Calculated properties

Ag(111) with no preadsorbed species, band of the antisymmetric N-C stretch of CH3 bonded to N (mixed with the rock of CH3 bonded to N; one mode per cell) at the reacting site after the step SiMe3(NMe2) → SiMe3* + NMe2*, simulation cell of 1.2 nm² by r²SCAN+rVV10 (remark: such values missed their lab check in r2SCAN+rVV10; the product may have lower forms) -> harmonic wavenumber 1143 cm-1
reaction MoCp(CO)2(NO)* → Mo(CO)2(NO)* + (Cp)* on Mo(110) precovered with 11.4 O per nm², A = 1.75 nm² by harmonic transition-state theory on RPBE//rev-vdW-DF2 (remark: the layer has a lower arrangement that the search missed; the layer rearranges into a higher form than its reference, and a lower one may exist; may be too fast, as any rise to the separated fragments isn't counted) -> log10 of the reaction probability per collision from the gas (300 °C, if the layer doesn't block it) -37.6
diamond-cubic germanium (space group Fd-3m), P substitutional neighboring a vacancy, at the measured lattice, charge 0, spin 1/2, about Cs symmetry, nucleus: Ge with 4 Ge at 2.44 to 2.47 Å, 4.18 Å from the atom with the most spin, mean of 2 alike by r²SCAN on HSE06 geometries (remark: probably depends on the cell's size; sensitive to the k-mesh) -> net spin on the atom (in its Voronoi cell) 0.037 electrons
GaP (110) surface, no adsorbates, etch step (*P)2(*PH)GaF → the surface without it + GaF(g) (GaF leaving; once the site has reacted with 1 HF), cell area 1.25 nm² by HSE06-D3(BJ)//r²SCAN+rVV10 (remark: not checked against measurements; a spin crossing wasn't calculated; a structure isn't fully relaxed; it's only for a move to another site; its electronic state is in doubt; the saddle may be that of another motion) -> activation barrier 3.39 eV, reverse barrier (from the adsorbed products) 1.35 eV
H_O in a-InWO (In:W = 14:1), per-site values, averaged by DD-PBE0 (remark: a learned potential made the glass; not checked against measurements; only 6 of 12 sites gave a value) -> reaction energy per H of filling the vacancy from H2 gas (negative if favourable) (charge +2 when empty and +1 when filled, Fermi level at the conduction band minimum) 0.05 eV
interstitial H in amorphous In-Ga-Sn-Zn oxide (In:Ga:Sn:Zn = 2:1:1:2), 145-atom cell, configuration 2 by HSE06 + transition-state theory with r²SCAN prefactors (remark: a learned potential made the glass; the activation energy is too high, to judge by measurements on In-Ga-Zn oxides) -> activation energy of the defect's diffusivity (charge +1, 100 to 400 °C) 1.28 eV, log10 of the diffusivity's Arrhenius prefactor in cm²/s (charge +1, 100 to 400 °C) -1.2
O-vacancy center near the dielectric/semiconductor interface of HfO2/SiO2/s-Si0.5Ge0.5(001) (strained to Si), 0.3 Å into the Si0.5Ge0.5 from interface 1, the upper (001) face of Si0.5Ge0.5 against SiO2, total charge 0, reaction: Si-Si + HF → Si-F + H-Si by r²SCAN+rVV10 (remark: one path at one site in one model; an end point may not be fully relaxed; the path dips below its start; not checked against measurements) -> energy of the initial state relative to the neutral site alone and HF in the gas 0.15 eV
interstitial O near the interface of amorphous Al2O3 on amorphous SiO2, 5.5 Å into the amorphous SiO2 from interface 1, bonded to 2 Si at charge +1, bonded to 2 Si at charge -2, Fermi level at the VBM of amorphous Al2O3, against O2 molecules by r²SCAN (remark: one site in one model; includes a wider rearrangement of the stack; the defect moves or rebonds away from this site; its depth differs with its charge; not checked against measurements) -> formation energy (charge -1) 1.78 eV